First-principles data

hexagonal SiGe (#194); HSE06@PBE; calculated band gap: 0.99 eV; vs experimental value: Si0.5Ge0.5 (alloy, amorphous): optical gap 1.43 eV (film, hydrogenated a-Si,Ge:H, about 50 at.% Ge, magnetron sputtered, Tauc plot)
trigonal Mg₄SeTe₃ (#156), -0.5% isotropic strain within the (0001) plane; GW (G₀W₀@PBE); calculated band gap: 3.33 eV